DFT results

We ran r2SCAN meta-GGA on a Li_In center in ordered In0.25Al0.75P (space group P-43m) (ordered alloy) and found that its distance from the Li atom to its nearest neighbour, P (charge -1) is 2.38 Å, its displacement of the Li atom from the lattice site (charge -1) is 0.10 Å, its distance from the Li atom to its nearest neighbour, P (charge -2) is 2.40 Å and its displacement of the Li atom from the lattice site (charge -2) is 0.00 Å.